Computed values

compound	space group	case	theory	remark	result
gas-phase dissociative electron attachment e⁻ + GaPhCl2 → GaCl2 + Ph⁻	-	-	B2GP-PLYP-D3(BJ)//ωB97X-D3(BJ)	not checked against measurements	thermochemical threshold energy at 0 K 2.71 eV
self-trapped holes (a peroxide at charge +2) in amorphous In-Ga-Zn oxide (In:Ga:Zn = 1:3:2)	-	charge +2, as a peroxide ion, with O bonded to Zn at 1.94 Å, Zn at 2.00 Å, and O bonded to Ga at 1.87 Å, Zn at 2.03 Å	r²SCAN	a learned potential made the glass; the holes would rather be in the valence band	O-O bond length 1.496 Å; highest harmonic wavenumber of the defect's atoms, with the host held 846 cm-1; mean Bader charge of that O -0.70 e
Ge(100)-(2×1) with coadsorbed OH and H (one pair per dimer, all OH along one edge of the dimer row)	-	band of the rock of CH3 bonded to Si (mixed with the antisymmetric Si-C stretch of CH3 bonded to Si; the 3rd highest in wavenumber of 3 such; 3 modes per cell) at the reacting site after the step O-H* + SiMe3(NMe2) → O-SiMe3* + HNMe2, slab model with a cell area of 1.3 nm²	GGA-PBEsol	the product may have lower forms	harmonic wavenumber (intensity-weighted mean) 662 cm-1
zb-Al0.75Sc0.25N:Hf with Hf on 6.25% of cation sites and compensating cation vacancies on 2.08%	-	zero external stress, random alloy modelled by one Al32Sc12Hf3N48 SQS	r²SCAN+rVV10	not checked against measurements	energy relative to the wurtzite phase 136.8 meV per formula unit
beta-Si3N4	P63/m	C on N's site next to Mg on Si's site, charge -1, on the N site with 3 Si at 1.73 Å, atom: Mg with 3 N at 1.93 to 1.94 Å and 1 C at 2.10 Å, part of the defect	r²SCAN	-	Bader charge of Mg (ground state) 1.60 e
a-Al2O3 on a-SiO2	-	Si atom (bonded to 3 O at 1.64 to 1.73 Å and 1 Al at 2.43 Å; 3.1 Å from the defect's centre; 0.4 Å into the amorphous Al2O3 from the interface) at an O vacancy with added H (charge -1; 1.2 Å into the amorphous Al2O3 from the interface) in a stack	HSE06 ΔSCF	atoms' shifts narrowly missed their lab check; one small model of the interface; atoms move off their sites; the frozen core made Si's shifts 12% too large in test molecules; includes this model's interface dipole	core-level Si 2p binding-energy shift (relative to the mean line inside the amorphous SiO2 without the defect) -2.60 eV
gas-phase ion-pair dissociation e⁻ + SiOCl(OH) → SiO(OH)⁺ + Cl⁻ + e⁻	-	-	PBE0-D3(BJ)//ωB97X-D3(BJ)	not checked against measurements	thermochemical threshold energy at 0 K 10.17 eV
quartz (SiO2)	P3_221, No. 154	Ce_Si center, each chemical potential set to the energy per atom of the pure element	r²SCAN with HSE06 band edges	not converged with the cell's size; not checked against measurements	formation energy with Fermi level in mid gap 0.56 eV; most stable charge with Fermi level in mid gap 0.00 e
bare alpha-Al2O3 (0001)	-	surface O atom (bonded to 3 Al, and to Zn of the adsorbate; 0.1 Å below the adsorbate-free surface's top heavy atom; one of 2 alike) beside reacted ZnMe2 (split into CH3Zn (on O) and CH3 (on Al)), coverage = 0.73/nm2	PBEsol ΔSCF on r²SCAN+rVV10 geometries	its lab check passed, but had no case like this; other products may be lower	core-level O 1s binding energy (from the vacuum level of the adsorbate-free surface, calibrated to one measured line) 535.56 eV; core-level O 1s binding-energy shift (relative to the substrate's own line) 0.10 eV
Si4O5N2 (amorphous)	-	one N2 molecule, at the bottleneck of one cell, ring of 6 Si, 1 N and 5 O atoms, centered 1.98 Å from the nearest atom of the unperturbed glass, shortest contact N–O 2.49 Å	r²SCAN+rVV10	a learned potential made the glass	length of the hop over the barrier 7.4 Å; largest net move of an atom of the glass in the hop over the barrier 0.2 Å; barrier of that single hop from its shallower side (at coarser settings) 1.72 eV; barrier of that single hop from its deeper side (at coarser settings) 1.99 eV
amorphous oxide with a metal composition of In:Ga:Zn = 2:1:1	-	O atom (bonded to 2 In and 1 Ga at 1.80 to 2.19 Å), undefected host, quenched structure no. 7	HSE06 on r²SCAN geometries	such values missed their lab check; a learned potential made the glass	quadrupole coupling C_Q of ¹⁷O 5.78 MHz
a free-standing (100) film of 8 cation layers cut from body-centred tetragonal (P42/mnm) ZnO	-	indexed on a 5.5 × 5.5 × 3.3 Å cell, bare	r²SCAN+rVV10	not checked against measurements; the k-mesh can miss a band edge	electron affinity (from the bulk band edge, mean of both faces) 4.92 eV
Al6Re	Cmcm	-	r²SCAN with spin–orbit coupling + Boltzmann transport	the same calculation in r2SCAN missed its lab check	phonon-limited resistivity at 373 K (along a) 103 μΩ cm; phonon-limited resistivity at 373 K (along b) 55.0 μΩ cm; phonon-limited resistivity at 373 K (along c) 59.2 μΩ cm; phonon-limited resistivity at 373 K (averaged over directions) 67.0 μΩ cm
Al(C₅H₅)(N(CH3)2)2 adsorbed on the IrAl(110) slab with both Al and Ir in its terminating layer	-	-	rev-vdW-DF2	this method missed its lab check	formation energy (against Al(N(CH3)2)2Cp(g)) -3.62 eV; formation energy (against Al(s), CH4(g), NH3(g) and H2(g)) 5.60 eV
monoclinic Ga2O3	-	Co_Ga center, charge -1, spin 3/2, on the Ga site with 6 O at a mean 2.00 Å, about Cs symmetry, nucleus: Ga with 4 O at 1.84 Å, 3.44 Å from the atom with the most spin, mean of 2 alike	PBEsol on HSE06 geometries	-	quadrupole coupling eQVzz/h of ⁶⁹Ga -15.2 MHz; net spin on the atom (in its Voronoi cell) 0.003 electrons
bare (110)-oriented molybdenum surface	-	C atom (bonded to H and 2 C, and to Mo of the surface; C-C 1.43 to 1.45 Å, C-surface Mo 2.53 Å; one of 3 alike) of intact adsorbed benzaldehyde, coverage = 0.89/nm2	r²SCAN ΔSCF on r²SCAN+rVV10 geometries	its lab check passed, but had no case like this	core-level C 1s binding energy (from the Fermi level, calibrated to one measured line) 284.63 eV
diamond cubic Si	Fd-3m, No. 227	Ga_Si–H_i center, charge state 0	r²SCAN	such values missed their lab check; one k-point can split like atoms by about 0.3 eV; the frozen core may make Si's shifts 10 to 20% too large	initial-state Si 2p binding-energy shift from the perfect crystal (one atom 2.3 Å from the defect's centre) 0.29 eV; initial-state Si 2p binding-energy shift from the perfect crystal (one atom 2.5 Å from the defect's centre) -0.30 eV; initial-state Si 2p binding-energy shift from the perfect crystal (mean over 2 atoms 2.7 Å from the defect's centre) -0.30 eV; initial-state Si 2p binding-energy shift from the perfect crystal (mean over 2 atoms 3.6 Å from the defect's centre) 0.04 eV; initial-state Si 2p binding-energy shift from the perfect crystal (one atom 3.7 Å from the defect's centre) 0.09 eV; initial-state Si 2p binding-energy shift from the perfect crystal (mean over 2 atoms 3.8 Å from the defect's centre) -0.02 eV
Heusler Ni2ZrAl	-	-	TASK	not checked against measurements; the lattice has imaginary phonons at 295 K in one or more functionals	ballistic conductance per area (across the (001) plane) 0.700 ×10¹⁵ S/m²; ballistic conductance per area (across the (110) plane) 0.786 ×10¹⁵ S/m²; ballistic conductance per area (across the (111) plane) 0.853 ×10¹⁵ S/m²; ballistic conductance per area (mean over all planes) 0.792 ×10¹⁵ S/m²
bare Cu(111)	-	ordered monolayer of the thiol C11H24OS (R-SH → RS* + ½ H2, R = 11-hydroxyundecyl)	BEEF-vdW on rev-vdW-DF2 geometries	not checked against measurements; without the metal adatoms that real thiolates bind; a small difference, which magnifies errors	reaction energy per added molecule (on going from 3.64 to 4.55 per nm², negative if favourable) -1.9 eV; reaction energy per added molecule (on going from 4.55 to 5.21 per nm², negative if favourable) -1.0 eV
Si32P4O74 supercell representing PSG with Si/P = 8	-	one CH4 molecule, lowest-energy interstitial site of one cell, centre 2.77 Å from the nearest pristine host atom, shortest contact with the host H···O 2.48 Å, static configuration	r²SCAN+rVV10	the glass is a bond-switching model	harmonic wavenumber of the guest with the glass held still (highest mode) 3180 cm-1; harmonic wavenumber of the guest with the glass held still (2nd highest mode) 3160 cm-1; harmonic wavenumber of the guest with the glass held still (3rd highest mode) 3130 cm-1; harmonic wavenumber of the guest with the glass held still (4th highest mode) 3030 cm-1; harmonic wavenumber of the guest with the glass held still (5th highest mode) 1560 cm-1; harmonic wavenumber of the guest with the glass held still (6th highest mode) 1540 cm-1
monoclinic HfO2	P21/c	P on Hf's site, charge 0, spin 1/2, about C1 symmetry, nucleus: O with 1 P at 1.57 Å and 2 Hf at 2.22 to 2.26 Å, 1.57 Å from the atom with the most spin	HSE	this charge is never the stable one	isotropic ¹⁷O hyperfine coupling a -37.5 MHz; axial ¹⁷O hyperfine coupling b (A∥ = a + 2b) -16.8 MHz; quadrupole coupling eQVzz/h of ¹⁷O -5.74 MHz; field-gradient asymmetry η 0.36; net spin on the atom (in its Voronoi cell) 0.089 electrons; net s spin on the atom (in its PAW sphere) 0.005 electrons
O vacancy near the amorphous HfO2/amorphous In2O3 interface	-	1.3 Å into the amorphous In2O3 from interface 1, total charge +2, reaction: H in the O vacancy + H on a nearby anion → the vacancy + H2	HISS + transition-state theory with a kT/h prefactor	one path at one site in one model; not checked against measurements	log10 of the zero-point-corrected reverse rate per second (at 125 °C) 9.6; log10 of the zero-point-corrected reverse rate per second (at 400 °C) 11.2
gaseous BH(OH)2	-	name: dihydroxyborane	ωB97X-D3(BJ)	-	B-H distance (center to ligand) 1.198 Å; shortest B-O distance (center to ligand) 1.360 Å; longest B-O distance (center to ligand) 1.370 Å; smallest H-B-O angle 119 degrees; largest H-B-O angle 122 degrees; O-B-O angle 119 degrees
hcp Hf	P6_3/mmc, No. 194	-	rev-vdW-DF2	-	shortest Hf-Hf distance 3.113 Å